Simulation summary

Task: estimate the rev-vdW-DF2 result for the band of the bend of OH bonded to Hf (mixed with the torsion of OH bonded to Si; one mode per cell) at the reacting site before the step O-H* + O-Hf(OH)3* → (O)2Hf(OH)2* + H2O (earlier: HfCl4 binds at O-H and loses Cl as HCl, then H2O replaces the grafted group's Cl with OH, releasing HCl (three times)) on SiO₂ (amorphous, surface OH: 4.1 nm⁻²) (1.5 nm² cell) (remark: such values missed their lab check in r2SCAN+rVV10; one small patch, and a learned potential made the glass; less sure, as it couples to atoms that were held).
Answer: harmonic frequency 637 1/cm